First-principles data

1. LaCoC (lanthanum cobalt carbide) [No. 14], (010) facet, 9.3 Å film: DFT (r2SCAN) WF 2.51 eV
2. La$_3$Ir intermetallic [No. 62], (100) facet, 11.0 Å film: DFT (PBEsol) WF 3.02 eV
3. MgCu3Ga2 [P63/mmc], (10-10) surface, 3.6 Å film: DFT (PBEsol) WF 4.37 eV
4. HfZr2TiN4 [P-6m2], (11-20) surface, 7.7 Å film: r2SCAN+SOC WF 3.84 eV
5. CaPd$_4$P$_2$ (calcium palladium phosphide) [No. 136], (001) facet, 5.5 Å film: r2SCAN+D3(BJ) WF 3.96 eV
6. cobalt metal, (0001) surface slab, about 10 Å thick: hybrid DFT (HSE06) (remark: doubtful) WF 4.68 eV
7. Mg$_3$RhAl$_3$Si$_2$ (magnesium rhodium aluminum silicide) [No. 189], (10$\bar{1}$0) facet, 17.4 Å film: DFT (r2SCAN) WF 3.96 eV
8. PdAu$_4$In intermetallic, (100) surface slab, about 9 Å thick (on the ordered crystal's own axes), with Ag for the outermost Au: MGGAC WF 4.28 eV
9. AuCuIn intermetallic [No. 107], (110) facet, 9.6 Å film: DFT (r2SCAN) WF 4.51 eV
10. LaZnAl intermetallic [No. 12], (110) facet, 11.8 Å film: BLYP WF 2.37 eV
11. OsAl intermetallic [No. 221], (110) facet, 8.5 Å film: DFT (PBEsol) WF 4.96 eV
12. Y$_3$Au$_2$Ag$_3$ intermetallic [No. 189], (10$\bar{1}$0) facet, 19.1 Å film: DFT (PBEsol) WF 3.49 eV
13. zirconium monotelluride, Se dopant on a Te site (Se$_{Te}$) in a sheet, 1 in 18: DFT-LDA WF 3.98 eV
14. BaMg$_2$AuSi (barium magnesium gold silicide) [No. 107], (100) facet, 6.8 Å film: HSEsol WF 3.51 eV
15. CaZnGa$_3$ intermetallic [No. 119], (100) facet, 6.2 Å film: HSE12 WF 4.00 eV
16. CaMgAuAl [C2/m], (001) surface, 7.6 Å film: TASK WF 2.93 eV
17. YHfSb (yttrium hafnium antimonide) [No. 129], (001) facet, 8.1 Å film: DFT (PBEsol) WF 2.34 eV
18. PdCuAsO [P4/nmm], (100) surface, 3.9 Å film: hybrid DFT (HSE06) (remark: doubtful) WF 5.10 eV
19. La$_3$Zn$_2$Al intermetallic, (110) surface slab, about 13 Å thick, with Ga for the outermost Al: DFT (PBEsol) WF 3.06 eV
20. Nb$_8$Au intermetallic [No. 139], (110) facet, 20.5 Å film: HISS WF 4.53 eV
21. Au$_2$Ag$_7$Ga$_2$ intermetallic [No. 12], (010) facet, 8.0 Å film: HSEsol WF 4.37 eV
22. V$_2$IrTe$_6$ (vanadium iridium telluride) [No. 12], (110) facet, 7.7 Å film: DFT-LDA (remark: doubtful) WF 5.03 eV
23. KRh$_2$P$_2$ (potassium rhodium phosphide) [No. 139], (100) facet, 7.8 Å film: DFT (r2SCAN) WF 4.33 eV
24. Ta$_2$NbCN$_2$(11$\bar{2}$0) surface [No. 156], 4.4 Å film: DFT (r2SCAN) WF 4.18 eV